{"formula": "Ba2Zr2N3F3", "sg": "P-4m2", "case": "neutral F vacancy (4-fold site), 30-atom cell, from the pure elements", "xc": "GGA-PBE", "defect formation enthalpy ΔHf [eV]": 5.88}